Simulation summary

rev-vdW-DF2 run on Cu(111) (clean surface), ordered monolayer of the carboxylic acid C7H6O2 (R-COOH → RCOO* + ½ H2, R = phenyl), 5.21 molecules per nm², 2 per cell (remark: this kind of calculation missed its lab check; such changes were mostly too negative) finished: change in work function on coating = -1.67 eV
rev-vdW-DF2 run on reaction 13/3 Al(C2H5)3(g) + TiBr4(g) → Al3Ti(s) + 4/3 AlBr3(g) + 13 C2H4(g) + 13/2 H2(g) (remark: this method missed its lab check, putting depositions too far uphill) finished: electronic reaction energy = 10.80 eV, reaction free energy with each gas at 1 bar (200 °C) = -0.42 eV, reaction free energy with each gas at 1 bar (300 °C) = -2.38 eV, reaction free energy with each gas at 1 bar (400 °C) = -4.31 eV
PBEsol ΔSCF on r2SCAN+rVV10 geometries run on hydroxylated (-111) surface of monoclinic HfO2 with 2.3 terminal and 2.3 bridging OH groups per nm², B atom (bonded to 3 Cl, and to O of the surface) of intact adsorbed BCl3, coverage 0.76 per nm² (remark: not checked against measurements; a bond of the surface opens) finished: core-level B 1s binding-energy shift (relative to B bonded to 3 Cl in gaseous BCl3) = -2.12 eV
LAK on r2SCAN geometries run on 4H-SiC (P63mc) with In on 2.78% of the C sites (1.3×10²¹ cm⁻³), periodic array of neutral dopants, site beside 4 Si (hexagonal), at the undoped r2SCAN lattice, site symmetry 3m, no spin-orbit coupling (remark: not checked against measurements; another form is close in energy, and other methods may prefer it) finished: computed mean energy of the minority-spin In p level in the gap (above the valence band edge) = 1.80 eV, computed bottom of the minority-spin In p level in the gap (above the valence band edge) = 1.26 eV, computed top of the minority-spin In p level in the gap (above the valence band edge) = 2.52 eV, filling of the minority-spin In p level in the gap = 68 %, share on In of the minority-spin In p level in the gap = 32 %